Li8SnO6 (R-3), at 9 GPa
functional: PBEsol
remark: doubtful
hole effective mass (harmonic mean over directions): 1.862 m₀

ordered Sn₁.₅Ge₁.₅N₄ (R3̄m), +1.5% biaxial strain in the (0001) plane
functional: PBEsol
remark: doubtful
hole effective mass (harmonic mean over directions): 1.108 m₀

ordered W₀.₇₅Mo₀.₂₅Se₂ (P6̄m2)
functional: r2SCAN+rVV10
hole effective mass (harmonic mean over directions): 0.895 m₀

ordered Hf₀.₅Zr₀.₅O₂ (Pc)
functional: GLLB-SC
hole effective mass (harmonic mean over directions): 2.175 m₀

CaSO₄ (anhydrous calcium sulfate) (F4̄3m)
functional: r2SCAN
remark: doubtful
hole effective mass (harmonic mean over directions): 4.051 m₀

SiO₂ (silicon(IV) oxide) (P2₁3)
functional: PBEsol
remark: doubtful
hole effective mass (harmonic mean over directions): 2.031 m₀

AlN₂Y (C2/m)
functional: WC
hole effective mass (harmonic mean over directions): 0.936 m₀

Na6O2BrI (P4/mmm)
functional: revPBE
hole effective mass (harmonic mean over directions): 1.484 m₀